* NiGaAs in P4/nmm: SevenNet-l3i5 (machine-learned potential) (remark: without LO-TO splitting) highest zone-center phonon 255 cm-1
* RuTi$_{3}$CN in Amm2: HSE (remark: without LO-TO splitting) highest zone-center phonon 772 cm-1
* antiperovskite Sr$_{3}$PbO: optB88-vdW formation energy -1.6 eV/atom
* Ni$_{3}$In$_{2}$Ge in P6/mmm, -1.6% (11$\bar{2}$0) biaxial strain: r²SCAN (remark: without LO-TO splitting) highest zone-center phonon 310 cm-1
* Ce$_{4}$Mn$_{4}$Si$_{3}$Ge in I4mm: r²SCAN density of states within about 0.4 eV of the Fermi level 1.708 states/eV per atom, shear modulus (Hill average) 29.54 GPa, Young's modulus (Hill average) 79.49 GPa, highest zone-centre vibration of the computed cell 361.1 cm⁻¹, energy of mixing from CeMnSi and CeMnGe in the P4/nmm structure 0.906 meV/atom, Poisson's ratio (Hill average) 0.345
* RbK2ReO4 in I-4, +0.8% biaxial strain in the (001) plane: GGA-PBEsol volume 19 Å³/atom
* chalcopyrite copper indium diselenide, under an applied pressure of 2 GPa: HSE calculated band gap 0.8 eV [observed: CuInSe2 (chalcopyrite, I-42d) at ambient pressure: band gap = 1.01 eV (300 K)]
* CsCl-type cobalt monosilicide in Pm$\bar{3}$m, applied [001]–[110] shear of +2.25%: HSE magnetic moment 0.5 μB/atom
* L12 PtPd$_{3}$, -2% (001) biaxial strain: GGA-PBEsol density of states within about 0.2 eV of the Fermi level 1.833 states/eV per atom, energy relative to the unstrained cell 8.091 meV/atom, mean in-plane stress, positive in tension -4.757 GPa
* WIr$_{2}$Cu in I4/mmm: PET-OMat-S (machine-learned potential) elastic constant C44 149.9 GPa, Poisson's ratio (Hill average) 0.313, longitudinal speed of sound in a polycrystal 4.905 km/s, transverse speed of sound in a polycrystal 2.561 km/s, elastic Debye temperature 351.8 K
* ScAgTe$_{2}$ in P$\bar{4}$2$_{1}$m: LDA calculated smallest direct gap 0.443 eV
* K$_{2}$CrO$_{2}$ in P$\bar{3}$m1: GGA-PBEsol formation energy -1.0 eV/atom